At the LDA (VWN) level, BaYPdNiO5 (space group P4mm) shows an electronic DOS in a window of about ±0.2 eV centered on the Fermi energy of 0.289 states/eV per atom.
At the r²SCAN level, Nb5Rh (space group C2/m) shows an electronic DOS in a window of about ±0.2 eV centered on the Fermi energy of 0.604 states/eV per atom.
At the HSE level, Hf2MoSe4Te2 (space group #187) (lattice fixed to that of W2MoSe4Te2) shows an electronic DOS in a window of about ±0.2 eV centered on the Fermi energy of 0.154 states/eV per atom.
According to BEEF-vdW, YCoGa5 (space group P4/mmm) (on the lattice of UCoGa5) has an electronic DOS in a window of about ±0.2 eV centered on the Fermi energy of 0.311 states/eV per atom.
At the optB88-vdW level, LaPtInO6 (space group #149) shows an electronic DOS in a window of about ±0.2 eV centered on the Fermi energy of 0.813 states/eV per atom.
At the MGGAC level, BeHgCuS3 (space group #44) shows an electronic DOS in a window of about ±0.2 eV centered on the Fermi energy of 0.379 states/eV per atom.
According to HSE, AlYAg2 (space group Fm-3m) has an electronic DOS in a window of about ±0.2 eV centered on the Fermi energy of 0.276 states/eV per atom and a mean Fermi velocity ⟨vF⟩ of 8.611 10⁵ m/s.
At the r²SCAN level, GeSiC3 (space group #44) (at a pressure of 7.5 GPa) shows an electronic DOS in a window of about ±0.2 eV centered on the Fermi energy of 0.064 states/eV per atom.
At the GGA-PBEsol level, AlNi (space group #12) shows an electronic DOS in a window of about ±0.2 eV centered on the Fermi energy of 0.402 states/eV per atom.
At the HISS level, Au2Sb3 (space group P63/mmc) shows an electronic DOS in a window of about ±0.2 eV centered on the Fermi energy of 0.417 states/eV per atom.
According to rSCAN, Pd2Pb (space group #194) (remark: doubtful: the average over energy may be far from the value at the Fermi level itself, and can even change the other way) has an electronic DOS in a window of about ±0.2 eV centered on the Fermi energy of 0.475 states/eV per atom.
At the HSE level, Ta4NbGa3 (space group #139) shows an electronic DOS in a window of about ±0.2 eV centered on the Fermi energy of 0.362 states/eV per atom.